DFT results

With scalar-relativistic r2SCAN, we obtain for an isolated neutral Cl–Os atom pair (energetically lowest electronic state obtained) an energy of the next electron configuration found above the lowest (1.4 Å apart) of 0.12 eV, an energy of the next electron configuration found above the lowest (1.5 Å apart) of 0.38 eV, an energy of the next electron configuration found above the lowest (1.6 Å apart) of 0.57 eV, an energy of the next electron configuration found above the lowest (1.8 Å apart) of 0.67 eV and an energy of the next electron configuration found above the lowest (2 Å apart) of 0.47 eV.
Calculations on the elementary step CH2N* + * → HCN* + H* on Rh(111) with rev-vdW-DF2 (remark: this method missed its lab check) yield an activation barrier from the adsorbed reactant of 0.87 eV.
Calculations on the O atom (of those within 4 Å) whose 1s level changes most at an O vacancy (charge 0) in amorphous In-Ga-Zn oxide (In:Ga:Zn = 5:1:3) with r2SCAN with a full core hole (remark: such values missed their lab check; a learned potential made the glass; some sites may ionize in a larger cell; some sites aren't minima in HSE06) yield an onset of the O K-edge absorption (where the cross-section reaches 0.25 Mb, with 1 eV broadening, calibrated to ZnO's measured peak, mean over 15 sites) of 531.68 eV, an onset of the O K-edge absorption (where the cross-section reaches 0.25 Mb, with 1 eV broadening, calibrated to ZnO's measured peak, lowest of 15 sites) of 531.10 eV, an onset of the O K-edge absorption (where the cross-section reaches 0.25 Mb, with 1 eV broadening, calibrated to ZnO's measured peak, highest of 15 sites) of 532.50 eV, a scatter (1σ) of the onset of the O K-edge absorption (over 15 sites) of 0.39 eV, a centroid of the O K-edge absorption (over 528 to 548 eV, with 1 eV broadening, calibrated to ZnO's measured peak, mean over 15 sites) of 538.42 eV and a centroid of the O K-edge absorption (over 528 to 548 eV, with 1 eV broadening, calibrated to ZnO's measured peak, lowest of 15 sites) of 537.97 eV.
Calculations on the Ga–O bond-breaking reaction of the Ga2O3 model cluster Ga(OH)2(H2O)-OGa(OH)2(H2O) with HO2⁻ (O–O bond retained) in water (3 additional explicit water molecules, 1 M etchant, pathway in which the metal first binds the incoming group) with r2SCAN-D4/SMD//B3LYP-D4 (remark: this method missed its lab check; the change with temperature is unreliable; the metal has fewer neighbors than in many solids, so may react far more easily than its film; the metal may hold too few waters; ωB97M-V's barriers on metals are below measured ones; forms with a further bridge, which can be much lower, were left out) yield a log10 of the Eyring rate per bond in s⁻¹ (80 °C, 1 mol/L of etchant) of 6.9.
With ωB97M-V//r2SCAN+rVV10, we obtain for the reaction Ru(acac)2(CO)2 → Ru(acac)2(CO)* + CO (Ru(acac)2(CO)2 = bis(acetylacetonato)dicarbonylruthenium) at a full inhibitor layer of acetic acid (bound by AcOH + OH* → C2H3O2* + H2O; 3.4 per nm²) on a-SiO2 with an OH site density of 4.1 sites/nm² (1.45 nm² supercell) (remark: not checked against measurements; one patch of a glass that a learned potential made; the separated products may be too high; the slab has a lower form) a reaction energy (from the separated reactants to the separated products) of 0.75 eV.
Calculations on Cl replacing Al at the coincidence heterointerface of NiAl(110) and the Ta-terminated (0001) face of WC-prototype TaN (minimum-energy site, areal solute density 1/1.51 nm⁻², commensurate 13:20 surface cells, θ = 16.1°, ε(TaN) = 1.5%, -0.6%) with DFT-r2SCAN (remark: an idealized interface, with no sites tried inside the TaN) yield a shortest Cl-Ni distance from the solute of 2.13 Å, a shortest Cl-Ta distance from the solute of 2.36 Å, a shortest Cl-Al distance from the solute of 2.87 Å, a Bader charge of the Cl solute of -0.83 e and a Voronoi volume of the Cl solute of 14.8 Å³.
With rev-vdW-DF2//r2SCAN+rVV10, we obtain for an inhibitor layer of hexamethyldisilazane (bound by SiMe3(NHSiMe3) → SiC3H10N* + SiC3H9*) on bare Mo(110) (1.54 nm² cell) (remark: r2SCAN+rVV10 missed its lab check on layers' densities and losses) a reaction energy per added molecule (from 0 to 0.7 per nm²) of -2.29 eV, a reaction energy per added molecule (from 0.7 to 1.3 per nm²) of -2.22 eV and a reaction energy per added molecule (from 1.3 to 2 per nm²) of 0.69 eV.
Calculations on B migration by the interstitial mechanism in InGaZnO4 (P2/m) (with its cations ordered, path: the lowest for long-range travel along one line, charge +3) with DFT-r2SCAN (remark: a rival form or path lies close; not checked against measurements) yield a lowest principal value of the saddle's elastic dipole less the ground state's orientation average (positive if it expands the crystal) of -1.1 eV, a middle principal value of the saddle's elastic dipole less the ground state's orientation average (positive if it expands the crystal) of 3.5 eV and a highest principal value of the saddle's elastic dipole less the ground state's orientation average (positive if it expands the crystal) of 5.5 eV.